Computed values

1. In2O3 with an amorphous structure, reaction In-O + NH3 → In-NH2 + H-O of one molecule with one In-O bond, at one 2.15 Å bond picked for a low product, with the attacked In bonded to 6 O, and the leaving O to 4 In at angles of 95°, 103° and 124° to the bond, at the transition state: r2SCAN+rVV10 (remark: a learned potential made the glass; other bonds change too; leaves out any barrier to the bond's final parting) imaginary normal-mode frequency with the remainder of the glass matrix immobilized 330 cm⁻¹, In(attacked)–O(leaving) distance 2.81 angstrom, distance between the attacked In and the N of the molecule 2.22 angstrom, distance between the N of the molecule and the transferred H 1.15 angstrom, d(O_leaving–H_transferred) 1.28 angstrom
2. GeSe2 with an amorphous structure, reaction Se-Se + HBr → Se-Br + H-Se of one molecule with one Se-Se bond, at one 2.34 Å bond picked for a low transition state and for a low product, with the attacked Se bonded to 1 Se and 1 Ge, and the leaving Se to 1 Se and 1 Ge at an angle of 101° to the bond, at the transition state: r2SCAN+rVV10 (remark: a learned potential made the glass; other bonds change too; the highest of 2 saddles) imaginary normal-mode frequency with the remainder of the glass matrix immobilized 726 cm⁻¹, interatomic distance between the attacked and leaving selenium atoms 2.93 angstrom, distance between the attacked Se and the Br of the molecule 2.46 angstrom, distance between the Br of the molecule and the transferred H 3.61 angstrom, d(Se_leaving–H_transferred) 2.04 angstrom
3. amorphous Al3O3N, reaction Al-O + H2 → Al-H + H-O of one molecule with one Al-O bond, at one 1.76 Å bond picked as typical, with the attacked Al bonded to 2 O and 2 N, and the leaving O to 3 Al at angles of 93° and 137° to the bond, at the transition state: r2SCAN+rVV10 (remark: a learned potential made the glass; other bonds change too; the attacked bond doesn't fully break) imaginary normal-mode frequency with the remainder of the glass matrix immobilized 206 cm⁻¹, Al(attacked)–O(leaving) distance 1.96 angstrom, r(Al_attacked–H_mol) for the molecule's attacking atom 1.76 angstrom, H(attacking)–H(transferred) distance 1.26 angstrom, d(O_leaving–H_transferred) 1.06 angstrom
4. amorphous sp²-bonded BN, reaction B-N + HCl → B-Cl + H-N of one molecule with one B-N bond, at one 1.44 Å bond picked for a low transition state, with the attacked B bonded to 3 N, and the leaving N to 3 B at angles of 106° and 112° to the bond, at the transition state: r2SCAN+rVV10 (remark: the glass is a bond-switching model; the highest of 2 saddles) imaginary normal-mode frequency with the remainder of the glass matrix immobilized 412 cm⁻¹, B(attacked)–N(leaving) distance 1.50 angstrom, distance between the attacked B and the Cl of the molecule 3.21 angstrom, distance between the Cl of the molecule and the transferred H 1.48 angstrom, d(N_leaving–H_transferred) 1.39 angstrom
5. amorphous Zr2Al2O7, reaction Al-O + H2 → Al-H + H-O of one molecule with one Al-O bond, at one 1.81 Å bond picked for a low product, with the attacked Al bonded to 5 O, and the leaving O to 2 Al and 1 Zr at angles of 104° and 136° to the bond, at the transition state: r2SCAN+rVV10 (remark: a learned potential made the glass; the attacked bond doesn't fully break) imaginary normal-mode frequency with the remainder of the glass matrix immobilized 383 cm⁻¹, Al(attacked)–O(leaving) distance 2.45 angstrom, r(Al_attacked–H_mol) for the molecule's attacking atom 1.71 angstrom, H(attacking)–H(transferred) distance 0.97 angstrom, d(O_leaving–H_transferred) 1.23 angstrom
6. amorphous SiOCN with 11 at.% H (Si40O40N18C10H14 model), reaction Si-C + H2S → Si-SH + H-C of one molecule with one Si-C bond, at one 1.88 Å bond picked as typical, with the attacked Si bonded to 2 O, 1 N and 1 C, and the leaving C to 4 Si at angles of 105°, 111° and 122° to the bond, at the transition state: r2SCAN+rVV10 (remark: the glass is a bond-switching model) imaginary normal-mode frequency with the remainder of the glass matrix immobilized 332 cm⁻¹, Si(attacked)–C(leaving) distance 2.14 angstrom, distance between the attacked Si and the S of the molecule 2.44 angstrom, distance between the S of the molecule and the transferred H 1.81 angstrom, d(C_leaving–H_transferred) 1.23 angstrom
7. Zn2SiO4 with an amorphous structure, reaction Si-O + CH3OH → Si-OCH3 + H-O of one molecule with one Si-O bond, at one 1.66 Å bond picked for a low transition state and for a low product, with the attacked Si bonded to 4 O, and the leaving O to 1 Si and 2 Zn at angles of 125° and 130° to the bond, at the transition state: r2SCAN+rVV10 (remark: a learned potential made the glass; other bonds change too; the highest of 2 saddles) imaginary normal-mode frequency with the remainder of the glass matrix immobilized 172 cm⁻¹, Si(attacked)–O(leaving) distance 1.79 angstrom, distance between the attacked Si and the O of the molecule 2.20 angstrom, distance between the O of the molecule and the transferred H 1.52 angstrom, d(O_leaving–H_transferred) 1.02 angstrom
8. amorphous Nb2O5, reaction Nb-O + HBr → Nb-Br + H-O of one molecule with one Nb-O bond, at one 1.94 Å bond picked as typical, with the attacked Nb bonded to 7 O, and the leaving O to 2 Nb at an angle of 166° to the bond, at the transition state: r2SCAN+rVV10 (remark: a learned potential made the glass; the attacked bond doesn't fully break) imaginary normal-mode frequency with the remainder of the glass matrix immobilized 420 cm⁻¹, Nb(attacked)–O(leaving) distance 2.05 angstrom, distance between the attacked Nb and the Br of the molecule 2.98 angstrom, distance between the Br of the molecule and the transferred H 1.45 angstrom, d(O_leaving–H_transferred) 1.79 angstrom